With rVV10, we obtain for NbTlOBr4 (C2, #5) an effective mass of electrons of 0.87 mₑ.

With DFT (LDA), we obtain for CoPd (R-3m) a theoretical bandgap of 0.00 eV. Experimentally, Pd0.5Co0.5 (alloy) has a band gap of 0 eV (metallic, no gap).

Calculations on In3CuCa3Si2(10-10) (P-62m, #189) (18.7 Å film) with hybrid DFT (HSE06) (remark: doubtful: it includes the strain energy of another functional's geometry) yield a γ_surf of 0.89 J/m².

With mBEEF, we obtain for an isolated sheet of Pt2MnSe6 an E_vac − E_VBM of 5.83 eV.